First-principles data

[PET-MAD-S 1.6 (machine-learned potential)] ordered Cs₀.₄Na₀.₆H (C2/m, #12): shear modulus (Hill average) = 11.08 GPa, Young's modulus (Hill average) = 26.36 GPa, Poisson's ratio (Hill average) = 0.190, longitudinal speed of sound in a polycrystal = 3.231 km/s, transverse speed of sound in a polycrystal = 1.999 km/s, elastic Debye temperature = 240.4 K